According to r2SCAN+rVV10, Sn2SbSe6 (C2/m) has a states at the Fermi level of 0.20 per eV per atom. According to r²SCAN, AgRhSe4 (P2/m) has an electrons per atom (filled shells, Ag 4d) of 9.5, a band centre from the Fermi level (filled shells, Ag 4d) of -4.97 eV, an electrons per atom (filled shells, Rh 4d) of 7.9, a band centre from the Fermi level (filled shells, Rh 4d) of -2.90 eV, an electrons per atom (filled shells, Se 4p) of 4.3 and a band centre from the Fermi level (filled shells, Se 4p) of -3.41 eV. At the r2SCAN+U level, Ba₃Fe₂RhO₉ (P3̄m1, No. 164) shows a shear modulus of 69.7 GPa, a Young's modulus of 179 GPa, a Poisson ratio of 0.29, a density of 6.53 g/cm³, a hydrostatic bulk modulus of 140 GPa and a universal anisotropy index of 0.84. At the r²SCAN level, FeZn4 (I4/m) shows a states at the Fermi level per eV per atom of its element (Fe 3d) of 0.81 and a states at the Fermi level per eV per atom of its element (Zn 3d) of 0.010. At the r²SCAN level, Ba₂Pd₆ZnIn (R3̄, No. 148) shows a permittivity at 633 nm (ε1) of -1.6 and a permittivity at 633 nm (ε2) of 13. According to r2SCAN+rVV10, Sn2SiS4 (P21/c) has a gap slope with pressure of -158 meV/GPa, a computed gap slope with log volume of 3.34 eV, a computed least direct gap slope with log volume of 2.98 eV and a hydrostatic bulk modulus of 21.1 GPa. At the r²SCAN level, Ti4RhC2Se (P-6m2) shows a states at the Fermi level of 0.30 per eV per atom. According to r2SCAN+U, Cs₄BaPu₃O₁₂ (R3̄, No. 148) has a sizes of spin moments (with spin-orbit coupling, Pu) of 1.73 μB. At the r²SCAN level, Hf₂Ni₂Cu₂InAl (P4̄m2, No. 115) shows an absorption of a small sphere in water (400 to 700 nm) of 15 μm²/μm³ and an absorption of a small sphere in water (700 to 1350 nm) of 5.5 μm²/μm³. According to r²SCAN, KCoHfSe3 (P21/m) has a band centre from the valence band top (filled shells, Se 4p) of -3.38 eV. According to r²SCAN, K₂TlLaO₄ (P2/m, No. 10) has a distance to the next valence band of 0.00 eV. According to r2SCAN+U, Mg₂VF₆ (P4₂/mnm, No. 136) has an elastic constant (C11) of 134 GPa, an elastic constant (C12) of 101 GPa, an elastic constant (C13) of 70.4 GPa, an elastic constant (C33) of 201 GPa, an elastic constant (C44) of 44.3 GPa and an elastic constant (C66) of 101 GPa. At the r²SCAN level, Y₂Sc₃Si₄ (P2₁/c, No. 14) shows a volume of 20.4 Å³/atom. According to r2SCAN+U+rVV10, RbCrCl₃ (C2/c, No. 15) has an electron mass (along b) of 3.5 m_e and an electron mass (along a) of 5.3 m_e. At the r2SCAN+rVV10 level, Tl₂PbZrSe₄ (C2/c, No. 15) shows a shear modulus of 23.7 GPa, a Young's modulus of 60.2 GPa, a Poisson ratio of 0.27, a density of 7.56 g/cm³, a hydrostatic bulk modulus of 43.6 GPa and a universal anisotropy index of 1.4. At the r2SCAN + SOC level, In₃AsS₃ (Cm, No. 8) shows a valence spin splitting of 2 meV, a conduction spin splitting of 0.00 meV and a conduction spin splitting coefficient α of 0.08 eV Å. According to r2SCAN+U, Tl3UF8 (I4/mmm) has a volume of 19.2 Å³/atom. At the r²SCAN level, MgAu₁₂Zn₆ (R3̄, No. 148) shows a nearest neighbours (Au–Zn) of 2.68 Å and a nearest neighbours (Mg–Au) of 2.92 Å. According to r²SCAN, AgAu₅Al (P4/mmm, No. 123) has a field gradient Vzz (Al) of 0.47 ×10²¹ V/m², a field gradient's asymmetry (Al) of 0.00, a quadrupole coupling size (Al) of 1.67 MHz and a highest NQR line (Al) of 0.500 MHz. At the HSE level, C₉H₇ClN₂ (P1̄, No. 2) shows a computed band gap of 3.70 eV. At the r²SCAN level, ZrAgInSn (Pmmm) shows a mean interband ε2 from 800 to 2500 nm of 20. According to r²SCAN, Na₂PbNpF₈ (Pmmm, No. 47) has a site moments (Np) of 2.61 μB. According to r²SCAN, C14 YbRu₂ has a nearest neighbours (Ru–Ru) of 2.53 Å and a nearest neighbours (Yb–Ru) of 3.07 Å. At the r²SCAN level, Sc₃AgZn₂ (P4/mmm, No. 123) shows a formation energy of -0.36 eV/atom. According to r2SCAN shifted to the HSE06 gap, Pm2O2(CO3) (Cmcm) has a refractive index at 589 nm (along a) of 1.82, a refractive index at 589 nm (along b) of 1.92 and a refractive index at 589 nm (along c) of 1.90. According to r2SCAN+rVV10, Li₂TlAlTe₄ (I4̄, No. 82) has a field gradient Vzz (Tl) of -0.76 ×10²¹ V/m², a field gradient's asymmetry (Tl) of 0.00, a field gradient Vzz (Al) of 0.31 ×10²¹ V/m², a field gradient's asymmetry (Al) of 0.00, a quadrupole coupling size (Al) of 1.09 MHz and a highest NQR line (Al) of 0.326 MHz. According to r²SCAN, Li₃Pm₂ErS₆ (C2/m, No. 12) has a mean Bader basin volume (Li) of 4.0 Å³, a mean Bader basin volume (Pm) of 17.9 Å³, a mean Bader basin volume (Er) of 14.6 Å³ and a mean Bader basin volume (S) of 32.0 Å³. At the r²SCAN level, Ca₃Ga₂ (Immm, No. 71) shows a colour CIELAB (L*) of 80, a colour CIELAB (a*) of -4, a colour CIELAB (b*) of 4 and a colour CIELAB (C*) of 6. At the r2SCAN+U level, TlPuO4 (P21/c) shows an energy above hull of 212 meV/atom and a density of 8.46 g/cm³. At the r2SCAN+U level, CoSn3(PO4)4 (Pm) shows a largest spin moment within a sphere of 2.62 μB. At the r²SCAN level, Mg₆InGa₆ (Immm, No. 71) shows a nearest neighbours (Ga–Ga) of 2.76 Å, a nearest neighbours (Mg–Ga) of 2.90 Å and a nearest neighbours (Mg–In) of 3.23 Å. According to r²SCAN, AgPdO₂ (Pmmm, No. 47) has a volume of 13.6 Å³/atom.